DFT results

N<sub>2</sub>O* dissociating to NO* + N* on Ru(0001) at 3.1 Me-amd/nm², 1.59 nm² cell, Me-amd: N,N'-dimethylacetamidinate
functional: rev-vdW-DF2
d(N–N) at the saddle point for the bond being cleaved: 1.67 angstrom
abs(ν<sub>imag</sub>) at the TS, rigid slab: 392 cm^-1
net Bader charge on the adsorbate in the activated complex: -1.11 e
ΔZPE‡ (forward): -0.01 eV